Task: estimate the SevenNet-0 (machine-learned potential) result for Ti3PbO in Pm-3m.
Answer: lowest optical phonon at the zone centre (negative if imaginary) 123.7 cm⁻¹

Q: What does GGA-PBEsol give for tetragonal CrFe$_{5}$Al$_{2}$ in No. 139 ([001] axis strained uniaxially by +2.4%)?
A: The lattice constant a is 3.903 Å, the lattice constant c is 11.59 Å, the density is 7.245 g/cm³, the mean distance to the nearest neighbour is 2.408 Å, the shortest distance from Al to its first shell of neighbours is 2.475 Å and the longest distance from Al to its first shell of neighbours is 2.902 Å.

Q: What does GGA-PBEsol give for orthorhombic Zr$_{2}$NbMn$_{2}$ in No. 71?
A: The volume is 16.7 Å³/atom.

Q: What does MACE-MPA-0 (machine-learned potential) give for tetragonal Ti$_{5}$Pt$_{3}$ in No. 123 (remark: doubtful: it relaxed to a cell whose proportions differ from the given one's by over 8%)?
A: The volume is 16.0 Å³/atom.